DFT results

When the band of the bend of OH bonded to Si (mixed with the motion of the slab's own bonds; the lower in wavenumber of 2 such; one mode per cell) at the reacting site before the step O-H* + O-MoCl4* → (O)2MoCl3* + HCl (earlier: MoCl5 binds at O-H and loses Cl as HCl) on amorphous SiO2 with 4.1 OH/nm² (in-plane cell area of 1.5 nm²) is calculated with r2SCAN+rVV10 (remark: such values missed their lab check in r2SCAN+rVV10; one small patch, and a learned potential made the glass; less sure, as it couples to atoms that were held), the harmonic wavenumber is 821 cm-1.

We ran rev-vdW-DF2 on the band of the Ge-Cl stretch of Cl bonded to Ge (one mode per cell) at the reacting site before the step H(g) + Cl* → HCl(g) (at a surface Ge atom next to Si) on chlorine-terminated Si(001) 2×1 surface (in-plane cell area of 2.4 nm²) and found that its harmonic wavenumber is 383 cm-1.